Within MACE-MPA-0 (machine-learned potential), the GaAlO$_{3}$(11$\bar{2}$0) surface [No. 161] (9.8 Å film) is found to have a surface energy γ of 1.57 J/m^2.
Within PET-OMat-S (machine-learned potential), a Li-for-Zn substitution in Mg$_{2}$ZnO$_{3}$ [No. 10] (1 in 8) is found to have an energy of substitution of -1.08 eV.
Neutral Ti on the Li site in spinel LiTi$_{2}$S$_{4}$ (28-atom cell) was studied in PBE (remark: doubtful), where its D(E) averaged from about 0.4 eV below to about 0.4 eV above E$_{F}$ equals 0.694 states/eV per atom.
Within PET-OMat-S (machine-learned potential), a Ga-for-Zn substitution in Cd$_{2}$ZnS$_{2}$Se [No. 156] (1 in 4) is found to have an energy of substitution of 0.81 eV.